Calculated properties

Compound  Space group  Functional  Calculated energy band gap [eV]
ZnP2O6N2H6  P-3  HSE06  6.98
Ca3MgZrO6  R-3c  HSE06  5.72
BaY2AlO4N  I4/mcm  PBE0  3.25
Tl2OsO5  Pnma  HSE06  1.82
CdZn3Te4  P-43m  HSEsol  1.96
GeSi7C8  R3m  r²SCAN  1.92
PbGe24Si11O72  P1  HSE06  4.52
Ti3ZnC  Pm-3m  r²SCAN  0.00